Crystal  Symmetry  System  Functional  Remark  Result
Co1 Si2  Fm-3m, cubic  suspended (111)-oriented film, 1.12 nm in thickness,, 11-layer slab, Si-terminated on both sides, outermost Si–Si interlayer spacing 1.53 Å before relaxation  PBEsol on rescaled r2SCAN geometries  this method missed its lab check on elements' work functions  work function 5.58 eV
CO adlayer on the Mo/Si-terminated (110) surface of tetragonal MoSi2  -  supercell area of 1.25 nm²  rev-vdW-DF2  -  work function (0.8 per nm²) 4.74 eV; mean Bader charge per adsorbate (0.8 per nm²) -0.36 e; work function (2.4 per nm²) 5.21 eV; mean Bader charge per adsorbate (2.4 per nm²) -0.34 e; work function (5.6 per nm²) 5.86 eV; mean Bader charge per adsorbate (5.6 per nm²) -0.32 e
Al1 Ni1  Pm-3m, cubic  suspended (110)-oriented film, 0.61 nm in thickness,, slab of 3 atomic layers, ordered F adlayer (8.6 atoms/nm²) on the top surface  RPBE on rescaled r2SCAN geometries  this method missed its lab check on elements' work functions  work function (mean of the top and bottom faces) 4.84 eV
adlayer of Cp on N-terminated ε-TaN(10-11)  -  supercell area of 1.96 nm²  rev-vdW-DF2  -  work function (0.5 per nm²) 4.00 eV; mean Bader charge per adsorbate (0.5 per nm²) -0.98 e; work function (1.0 per nm²) 3.73 eV; mean Bader charge per adsorbate (1.0 per nm²) -0.72 e; work function (1.5 per nm²) 3.56 eV; mean Bader charge per adsorbate (1.5 per nm²) -0.84 e
Si2 W1  I4/mmm, tetragonal  suspended (110)-oriented film, 0.68 nm in thickness,, slab of 3 atomic layers, ordered H adlayer (5.6 atoms/nm²) on the top surface  RPBE on rescaled r2SCAN geometries  this method missed its lab check on elements' work functions  work function (mean of the top and bottom faces) 4.67 eV
pseudomorphic Al on Mo(100)  -  2 monolayers  r2SCAN+rVV10  the slab's magnetism may be an artefact  work function 4.30 eV; shortest distance from the first layer to substrate Mo 2.67 Å; Bader charge per atom of the first layer 0.79 e; magnitude of the top layer's Hirshfeld spin moment per atom 0.01 μB
NO-covered Al/Co-terminated CoAl(110)  -  supercell area of 0.91 nm²  rev-vdW-DF2  -  work function (8.8 per nm²) 5.01 eV; mean Bader charge per adsorbate (8.8 per nm²) -0.51 e; work function (9.9 per nm²) 5.42 eV; mean Bader charge per adsorbate (9.9 per nm²) -0.67 e; work function (13.2 per nm²) 6.00 eV; mean Bader charge per adsorbate (13.2 per nm²) -0.58 e
adlayer of TaCp on Al-terminated Al3Ta(110)  -  supercell area of 1.86 nm²  rev-vdW-DF2  -  work function (4.3 per nm²) 3.58 eV; mean Bader charge per adsorbate (4.3 per nm²) -0.17 e
an adlayer of NO on Al-terminated RuAl(100)  -  1.07 nm² cell  rev-vdW-DF2  the surface itself rearranges; at best metastable in rev-vdW-DF2  work function (9.3 per nm²) 5.52 eV; mean Bader charge per adsorbate (9.3 per nm²) -2.28 e; work function (10.2 per nm²) 5.52 eV; mean Bader charge per adsorbate (10.2 per nm²) -2.09 e; work function (11.2 per nm²) 5.51 eV; mean Bader charge per adsorbate (11.2 per nm²) -1.94 e
adlayer of acac on Sc/Si-terminated ScSi(010) (axes c < a < b)  -  1.16 nm² cell, acac: acetylacetonate  rev-vdW-DF2  -  work function (0.9 per nm²) 3.14 eV; mean Bader charge per adsorbate (0.9 per nm²) -1.31 e; work function (2.6 per nm²) 2.85 eV; mean Bader charge per adsorbate (2.6 per nm²) -0.97 e; work function (3.4 per nm²) 2.60 eV; mean Bader charge per adsorbate (3.4 per nm²) -0.89 e
an adlayer of CN on Ru(10-15)  -  1.35 nm² cell  rev-vdW-DF2  lies above a mixture of thinner and denser layers in rev-vdW-DF2  work function (10.3 per nm²) 7.36 eV; mean Bader charge per adsorbate (10.3 per nm²) -0.66 e
aluminum (110) surface, bare before adsorption, with 2.2 × 10¹⁴ O atoms/cm² adsorbed  -  0.90 nm² supercell  r2SCAN+rVV10  this method missed its lab check on level shifts  work function 4.07 eV; change in work function from the unmodified surface -0.10 eV